Calculated properties

Crystal  Symmetry  Method  Result
Ca3Ni4Si4  I-43m  r2SCAN meta-GGA  optical dielectric constant (real part, 633 nm) -1.7; imaginary part of the dielectric function at 633 nm 20
MnIO2  R-3m  HSE06 hybrid DFT  theoretical Eg 0.00 eV
SrAu2GeSe4  I222, No. 23  r2SCAN+rVV10  bulk modulus divided by modulus of rigidity 3.33; longitudinal wave velocity 2.60 km/s; shear-wave speed cs 1.20 km/s; average sound speed v_avg 1.35 km/s; characteristic Debye temperature Θ 135 K; minimum phonon thermal conductivity 0.31 W m-1 K-1
Sc2Ti4Si3N3  C2/c  r2SCAN meta-GGA  3d orbital population per Sc atom (occupied states) 1.8; Sc 3d-band center vs. EF (occupied states) -2.80 eV; 3d orbital population per Ti atom (occupied states) 2.8; Ti 3d-band center vs. EF (occupied states) -2.91 eV; 3p orbital population per Si atom (occupied states) 3.0; Si 3p-band center vs. EF (occupied states) -3.81 eV